Au$_{2}$TiAl (space group P4/mmm) by hybrid DFT (HSE06) -> V/N 16.5 Å^3/atom